Computed values

isolated system of one neutral gallium atom and one neutral palladium atom, lowest electronic state found, classical scattering by the repulsive part of the potential, by centre-of-mass energy by scalar-relativistic ωB97M-V (remark: not checked against measurements) => σMT(E = 100 eV) 4.33 Å², σMT(E = 300 eV) 2.77 Å², σMT(E = 1000 eV) 1.49 Å², σMT(E = 3000 eV) 0.805 Å²
an isolated pair of neutral Ag and Re atoms, lowest electronic state found, classical scattering by the repulsive part of the potential, by centre-of-mass energy by scalar-relativistic MP2 (remark: not checked against measurements) => σMT(E = 100 eV) 5.20 Å²
isolated system of one neutral lithium atom and one neutral aluminum atom, lowest electronic state found, classical scattering by the repulsive part of the potential, by centre-of-mass energy by scalar-relativistic Hartree-Fock (remark: not checked against measurements) => σMT(E = 100 eV) 1.35 Å², σMT(E = 300 eV) 0.632 Å², σMT(E = 1000 eV) 0.203 Å², σMT(E = 3000 eV) 0.0609 Å²
isolated system of one neutral magnesium atom and one neutral arsenic atom, lowest electronic state found, classical scattering by the repulsive part of the potential, by centre-of-mass energy by scalar-relativistic MP2 (remark: not checked against measurements; less sure, as one determinant describes the pair poorly) => σMT(E = 100 eV) 3.08 Å², σMT(E = 300 eV) 1.78 Å², σMT(E = 1000 eV) 0.885 Å², σMT(E = 3000 eV) 0.404 Å²
isolated system of one neutral molybdenum atom and one neutral indium atom, lowest electronic state found, classical scattering by the repulsive part of the potential, by centre-of-mass energy by scalar-relativistic LDA (remark: not checked against measurements) => σMT(E = 100 eV) 5.18 Å², σMT(E = 300 eV) 3.26 Å², σMT(E = 1000 eV) 1.84 Å², σMT(E = 3000 eV) 1.00 Å²
isolated system of one neutral hydrogen atom and one neutral tantalum atom, lowest electronic state found, classical scattering by the repulsive part of the potential, by centre-of-mass energy by scalar-relativistic Hartree-Fock (remark: not checked against measurements) => σMT(E = 100 eV) 1.20 Å², σMT(E = 300 eV) 0.576 Å², σMT(E = 1000 eV) 0.223 Å², σMT(E = 3000 eV) 0.0826 Å²
isolated system of one neutral fluorine atom and one neutral cobalt atom, lowest electronic state found, classical scattering by the repulsive part of the potential, by centre-of-mass energy by scalar-relativistic ωB97M-V (remark: not checked against measurements) => σMT(E = 100 eV) 2.22 Å², σMT(E = 300 eV) 1.26 Å², σMT(E = 1000 eV) 0.624 Å², σMT(E = 3000 eV) 0.284 Å²
isolated system of one neutral ruthenium atom and one neutral indium atom, lowest electronic state found, classical scattering by the repulsive part of the potential, by centre-of-mass energy by scalar-relativistic MP2 (remark: not checked against measurements; less sure, as one determinant describes the pair poorly) => σMT(E = 100 eV) 5.19 Å², σMT(E = 300 eV) 3.32 Å²
isolated system of one neutral argon atom and one neutral platinum atom, lowest electronic state found, classical scattering by the repulsive part of the potential, by centre-of-mass energy by scalar-relativistic Hartree-Fock (remark: not checked against measurements) => σMT(E = 100 eV) 4.27 Å², σMT(E = 300 eV) 2.67 Å², σMT(E = 1000 eV) 1.48 Å², σMT(E = 3000 eV) 0.762 Å²
isolated system of one neutral yttrium atom and one neutral iridium atom, lowest electronic state found, classical scattering by the repulsive part of the potential, by centre-of-mass energy by scalar-relativistic ωB97M-V (remark: not checked against measurements) => σMT(E = 100 eV) 4.82 Å², σMT(E = 300 eV) 3.26 Å², σMT(E = 1000 eV) 1.93 Å², σMT(E = 3000 eV) 1.07 Å²
isolated system of one neutral helium atom and one neutral manganese atom, lowest electronic state found, classical scattering by the repulsive part of the potential, by centre-of-mass energy by scalar-relativistic r2SCAN (remark: not checked against measurements) => σMT(E = 100 eV) 1.19 Å², σMT(E = 300 eV) 0.563 Å², σMT(E = 1000 eV) 0.221 Å², σMT(E = 3000 eV) 0.0742 Å²
isolated system of one neutral germanium atom and one neutral rhodium atom, lowest electronic state found, classical scattering by the repulsive part of the potential, by centre-of-mass energy by scalar-relativistic ωB97M-V (remark: not checked against measurements) => σMT(E = 100 eV) 4.31 Å², σMT(E = 300 eV) 2.78 Å², σMT(E = 1000 eV) 1.51 Å², σMT(E = 3000 eV) 0.811 Å²
an isolated pair of neutral Os and Au atoms, lowest electronic state found, classical scattering by the repulsive part of the potential, by centre-of-mass energy by scalar-relativistic PBE0 (remark: not checked against measurements) => σMT(E = 100 eV) 5.55 Å², σMT(E = 300 eV) 3.73 Å², σMT(E = 1000 eV) 2.26 Å², σMT(E = 3000 eV) 1.33 Å²
an isolated pair of neutral Na and Cs atoms, lowest electronic state found, classical scattering by the repulsive part of the potential, by centre-of-mass energy by scalar-relativistic MP2 (remark: not checked against measurements; the basis may hold a barely bound electron too tightly) => σMT(E = 3000 eV) 0.529 Å²
isolated system of one neutral phosphorus atom and one neutral technetium atom, lowest electronic state found, classical scattering by the repulsive part of the potential, by centre-of-mass energy by scalar-relativistic CCSD(T) (remark: not checked against measurements) => σMT(E = 100 eV) 3.72 Å², σMT(E = 300 eV) 2.31 Å², σMT(E = 1000 eV) 1.15 Å², σMT(E = 3000 eV) 0.555 Å²
isolated system of one neutral magnesium atom and one neutral palladium atom, lowest electronic state found, classical scattering by the repulsive part of the potential, by centre-of-mass energy by scalar-relativistic MP2 (remark: not checked against measurements) => σMT(E = 100 eV) 3.56 Å², σMT(E = 300 eV) 2.13 Å²